Simulation summary

crystal; case; method; Pt–ligand Wiberg bond order (O donor); Wiberg bond index between platinum and the aqua ligand
aqueous [Pt(NO3)2(H2O)2]; "square planar, singlet, ligand bound by 2 O; ligand, in any protonation state: nitrate"; ωB97M-V/SMD//B3LYP-D4 with no outer waters; 0.39; 0.37